Simulation summary

r²SCAN run on Sn diffusion along the (11-21)[1-100] symmetric tilt grain boundary in hcp Ru (remark: this method missed its lab check) finished: diffusion activation energy along [1-100], including any defect formation = 3.18 eV, diffusion activation energy along [11-2-6], including any defect formation = 3.18 eV, activation energy in the easiest direction minus the bulk value = -1.60 eV, segregation-corrected activation energy difference, Qgb + E_seg − Q_bulk (easiest direction) = -2.13 eV